amorphous HfO2 with 6.7 OH/nm², trichloro(cyclopentadienyl)hafnium adsorbed on a full inhibitor layer of acetylacetone (enol) (bound by Hacac + OH* → C5H7O2* + H2O; 3.3 per nm²), less one molecule per cell,, supercell area of 1.19 nm² by HSE06-D3(BJ)//r²SCAN+rVV10 (remark: not checked against measurements; one patch of a glass that a learned potential made) -> molecular ΔE_ads (negative for binding) -0.65 eV